We ran PET-MAD-S 1.6 (machine-learned potential) on ZrGe2N4 (R3m) and found that its elastic constant C44 is 88.11 GPa, its Poisson's ratio (Hill average) is 0.312, its longitudinal speed of sound in a polycrystal is 7.116 km/s, its transverse speed of sound in a polycrystal is 3.716 km/s and its elastic Debye temperature is 552.1 K. We ran PET-OMat-S+D3(BJ) (machine-learned potential) on ordered Ba0.5Sr0.5ZrO3 (P4/mmm, tetragonal) and found that its elastic constant C44 is 77.43 GPa.